Calculated properties

DFT-PBEsol gives Sc2SnP (R-3m) a density of states N(E) averaged over approximately EF ± 0.2 eV of 0.357 states/eV per atom, a ⟨vF⟩ of 5.040 10⁵ m/s, a Voigt–Reuss–Hill shear modulus of 43.29 GPa, a Hill-averaged Young's modulus of 110.2 GPa, an elastic stiffness coefficient c11 of 134.6 GPa and an elastic stiffness coefficient c12 of 45.94 GPa.
DFT-HSE06 predicts that monoclinic HfK2Cl2I4 (C2/m) (uniaxially strained by -1.2% along [001]) has a calculated bandgap of 3.0 eV.